First-principles data

| formula | space group | case | theory | result |
|---|---|---|---|---|
| Al2CO | P-4m2, #115 | - | mBEEF | E_f -1.47 eV atom⁻¹ |
| YZr2N3 | I4/mmm | +0.5% biaxial strain in the (001) plane | r2SCAN+SOC | cell volume per atom 12.9 Å3/atom |